{"formula": "gold (Au)", "sg": "Fm3̄m, cubic", "case": "substitutional Os dopant", "xc": "PBEsol on r²SCAN geometries", "magnetic moment on the Os atom [μ_B]": 0}
{"formula": "(111) face of bare rhodium", "case": "ordered monolayer of the carboxylic acid C7H6O2 (R-COOH → RCOO* + ½ H2, R = phenyl), Γ = 4.6 molecules nm⁻², 2/cell", "xc": "r²SCAN+rVV10 on rev-vdW-DF2 geometries", "remark": "not checked against measurements", "energy of reaction per attached molecule starting from the unfunctionalised substrate and the gas (negative if downhill) [eV]": -1.40, "work function of the unfunctionalized surface [eV]": 5.25}
{"formula": "amorphous InZnO_x (In/Zn = 1/3)", "case": "O atom (bonded to 2 In and 2 Zn; 2.82 Å from the defect) at an O vacancy with one H 3.4 Å away (charge -1; as H on metal; the missing O was bonded to 3 In and 1 Zn; the metals nearest to the vacant site are In at 1.7 Å, Zn at 2.0 Å, Zn at 2.2 Å, Zn at 2.7 Å and Zn at 3.0 Å)", "xc": "HSE06 on r²SCAN geometries", "remark": "such values missed their lab check; a learned potential made the glass; it may ionize in a larger cell; metals trap two of the electrons, and in HSE06 such forms are almost never as stable as charge +1", "oxygen-17 quadrupolar coupling C_Q [MHz]": 1.98}
{"formula": "HfO₂(1̄11) (monoclinic, fluorinated surface, 18.3 F/nm²)", "case": "reaction Hf(NMe2)2* + F* + HNMe2(g) → Hf(NMe2)3* + HF(g) at a top Hf atom (originally bonded to 6 F; already out on the surface, 6.3 Å from its lattice site), surface: rebuilt, cell area: 1.31 nm²", "xc": "r²SCAN+rVV10", "remark": "not checked against measurements; includes a rearrangement of the surface; the last uptake includes an O atom's return to its site; the surface has many rebuilt forms, and lower ones may exist; the surface is metastable, as it has a lower form", "ligand uptake energy (negative = exothermic) [eV]": 1.46}
{"formula": "amorphous In-Ga-Zn-O (In:Ga:Zn = 1:1:2)", "case": "O atom (bonded to 4 Zn at 1.90 to 2.07 Å), pristine structure from quench run 8", "xc": "LAK on r²SCAN geometries", "remark": "such values missed their lab check; a learned potential made the glass", "oxygen-17 quadrupolar coupling C_Q [MHz]": 2.29}
{"formula": "second intermediate in the aqueous cleavage of the Ge-N bond of GeF3-NH2 (a cluster model of the oxidised surface of a nitride of Ge) by HF", "case": "3 further explicit waters, etchant at 1 mol/L, associative path; at this point: adduct", "xc": "B3LYP-D4/C-PCM", "Ge–N(leaving group) distance [Å]": 1.923}
{"formula": "amorphous Ga2O3", "case": "Ga atom (bonded to 5 O; 3.33 Å from the defect) at interstitial H (charge +1; as a hydroxyl; nearest metals Ga at 2.4 Å, Ga at 2.4 Å, Ga at 2.8 Å, Ga at 3.0 Å and Ga at 3.3 Å)", "xc": "DFT (r2SCAN)", "remark": "not checked against measurements; a learned potential made the glass; without the cell's charged background, about 0.2 eV higher per unit of positive charge; with the core hole its sign may differ", "initial-state ΔBE(Ga 1s) vs. the Ga mean in the defect-free film [eV]": 0.16, "defect-induced initial-state shift in the Ga 1s binding energy of the same atom [eV]": 0.14}
{"formula": "gallium interstitial in amorphous Ta₃₉Al₁₄N₄₇", "case": "geometry-optimized from the largest cavities, site average", "xc": "DFT (r2SCAN)", "remark": "this method missed its lab check; a learned potential made the glass; other atoms move most in some hops; single hops understate the barrier to diffusion", "energy barrier of the most facile single hop [eV]": 1.23, "E_sol at the TS of the minimum-barrier hop (vs. bulk Ga) [eV]": 3.03}
{"formula": "Al₃Ni₂", "sg": "P3̄m1, trigonal", "case": "K atom occupying a Ni lattice site", "xc": "DFT (r2SCAN)", "remark": "not checked against measurements", "solution energy of K relative to bulk K and bulk Ni [eV]": 6.70}
{"formula": "amorphous GaZnO_x (Ga/Zn = 2/1)", "case": "Ga atom (with a share of the trapped electrons; neighbours O at 1.85, 1.88 and 1.97 Å; nearest metal Ga at 2.65 Å; 1.42 Å from the defect) at an O vacancy (charge 0; the missing O was bonded to 2 Ga and 1 Zn; nearest metals Ga at 1.4 Å, Ga at 1.5 Å, Zn at 2.1 Å, Zn at 3.1 Å and Ga at 3.1 Å)", "xc": "DFT (r2SCAN)", "remark": "such values missed their lab check; a learned potential made the glass", "⁷¹Ga NMR quadrupolar coupling parameter C_Q [MHz]": 21.5, "asymmetry parameter of the nuclear quadrupole interaction": 0.18}
{"formula": "diamond cubic Si", "sg": "Fd-3m", "case": "Au on Si's site next to interstitial Si, net spin 0 μB at charge +1 and 1 μB at charge 0", "xc": "HISS", "remark": "it has rearranged away from the named sites; one charge is never the lowest (negative U); one vibration describes it poorly; from an extrapolated curve; such barriers missed their lab check, and real ones can be far lower", "classical barrier to electron trapping by the defect in charge state +1, from configuration-coordinate curves [eV]": 0.00, "nonradiative electron capture barrier in the Marcus approximation, charge state +1 before capture [eV]": 0.00}
{"formula": "reaction Pt(CH3)3(Cp)* → Pt(CH3)3* + (Cp)* on Si-terminated PtSi(011) (axes b < a < c) precovered with 5.7 Cl per nm²", "case": "surface cell area 1.58 nm²", "xc": "rev-vdW-DF2", "remark": "this method missed its lab check on clean surfaces' barriers; the surface itself rearranges; the layer rearranges into a higher form than its reference, and a lower one may exist; the clean surface's value is doubtful; DFT didn't follow the whole path; it binds differently on the clean surface", "change in transition-state energy from the clean surface, with both energies relative to the gas [eV]": 0.74}